Simulation summary

## Mg2PdH4 (I4/mmm)
r2SCAN meta-GGA results
cell volume per atom: 9 Å^3/atom

## MoVS3Te (P3m1)
DFT-LDA results
cell volume per atom: 18 Å^3/atom

## In2Al2PAs3 (P-4m2), +2% (110) biaxial strain
rev-vdW-DF2 results
cell volume per atom: 26 Å^3/atom

## MgTiPdIn (P4mm)
HSE06 hybrid DFT results
cell volume per atom: 18 Å^3/atom

## LaAgPt2Al2 (Cccm)
mBEEF results
cell volume per atom: 18 Å^3/atom

## PF5 (P63/mmc)
vdW-DF2 results
cell volume per atom: 12 Å^3/atom

## Na2AgCl3 (Immm), -2% (001) biaxial strain
PET-OMat-S+D3(BJ) (machine-learned potential) results
cell volume per atom: 21 Å^3/atom

## TaNi6In (P4/mmm)
DFT-LDA results
cell volume per atom: 12 Å^3/atom

## Be2Mg2Se3Te (R3m), +1% axial strain in the [1-100] direction
MACE-MPA-0 (machine-learned potential) results
cell volume per atom: 24 Å^3/atom

## Ag8SF6 (R-3)
r2SCANh+SOC results
cell volume per atom: 16 Å^3/atom

## In2Ti2O7 (C2/m)
HSE06 hybrid DFT results
cell volume per atom: 14 Å^3/atom

## MgHg2S3 (Cc), +3.6% axial strain in the [010] direction
HSE06 hybrid DFT results
cell volume per atom: 25 Å^3/atom

## In3Al2As5 (R3m), at 2 GPa
DFT-LDA results
cell volume per atom: 25 Å^3/atom

## Fe4Al3Ge (P4/mmm)
HSE06 hybrid DFT results
remark: doubtful: it relaxed to a cell whose proportions differ from the given one's by over 8%
cell volume per atom: 12 Å^3/atom

## ordered Na0.5K0.5F (R-3m)
DFT (PBEsol) results
cell volume per atom: 15 Å^3/atom

## ScPt2Zn3 (P6/mmm)
HSE06 hybrid DFT results
cell volume per atom: 16 Å^3/atom